First-principles data

compound; space group; system; theory; result
In3GaSe3S; Cm; -1% biaxial strain in the (100) plane; r2SCAN0; calculated minimum vertical band gap 2.434 eV
Sn₂Mg₄STe₅; P3m1; -; GGA-PBEsol; density of states within about 0.4 eV of the Fermi energy 0.061 states/eV per atom
Cu₂SrSe₄; I4₁/a; (001) biaxial strain, ε = +2.4%; GGA-PBEsol; average volume per atom 24.4 Å3/atom
AlGa₅N₆; Pmm2; -; GFN1-xTB (tight binding); average volume per atom 12.8 Å3/atom
NbZr₄N₄; I4/m; -; r2SCAN+SOC; ΔEf -1.69 eV atom⁻¹
NiAs-type BaO; -; at 12 gigapascals; HSE06; average volume per atom 18.0 Å3/atom
Sn2TiPbO6; P4mm; -; mBJ; hole effective mass mh* harmonically averaged over directions 0.657 m0
ordered GaTe₀.₅S₀.₅; P4/mmm; at 3 gigapascals; r²SCAN; ΔV/V -4.128 %